DFT (r2SCAN) gives a (301)-oriented surface of FeZn₂ (space group P4/mmm) a surface energy γ of 1.2 J m-2.

DFT (r2SCAN) gives a (202̄3)-oriented surface of HfMoC₂ (space group P6₃/mmc) a surface energy γ of 2.8 J m-2.

r2SCAN+rVV10 gives the (211) surface of Mg2CdF6 (space group Pbcn) a surface energy γ of 0.9 J m-2.

r2SCAN+rVV10 predicts that the (01-11) surface of NaAgAl2O4 (space group P-3m1) has a surface energy γ of 1.3 J m-2.

r2SCAN+rVV10 gives a (112)-oriented surface of ScZrRh₂SbTe (space group P4̄m2) a surface energy γ of 1.6 J m-2.

DFT (r2SCAN) gives the (110) surface of BeSnAsP (space group Cc) (remark: may be polar) a surface energy γ of 1.0 J m-2.

r2SCAN+rVV10 gives a (112̄)-oriented surface of Bi₆RhThO₈(NO₃)₈ (space group Cm) (remark: perhaps lowered by a distortion) a surface energy γ of 0.4 J m-2.

DFT (r2SCAN) gives a (130)-oriented surface of Zr₃ZnO (space group Cmcm) a surface energy γ of 1.6 J m-2.

DFT (r2SCAN) predicts that a (101̄1)-oriented surface of Ca₇GeTe₈F₄₈ (space group R3m) has a surface energy γ of 0.2 J m-2.

DFT (r2SCAN) predicts that the (331) surface of LaPt4Hg (space group F-43m) has a surface energy γ of 1.5 J m-2.

DFT (LDA) gives a (101̄0)-oriented surface of CdScHf₂N₂ (space group P6₃/mmc) a surface energy γ of 1.9 J m-2.

r2SCAN+rVV10 predicts that the (110) surface of Re3Si4Te3 (space group Im-3m) has a surface energy γ of 1.1 J m-2.

DFT (r2SCAN) predicts that a (101̄)-oriented surface of Sr₂ZnTaO₅F (space group Pc) has a surface energy γ of 1.1 J m-2.

DFT (r2SCAN) gives a (110)-oriented surface of Ca₃Pt₂ (space group P4/mbm) a surface energy γ of 0.9 J m-2.

r2SCAN+rVV10 predicts that a (112̄)-oriented surface of CaAc₂ZrTe₆ (space group P2₁/c) has a surface energy γ of 0.6 J m-2.

DFT (r2SCAN) predicts that the (100) surface of AgAsO3 (space group F-43m) has a surface energy γ of 1.0 J m-2.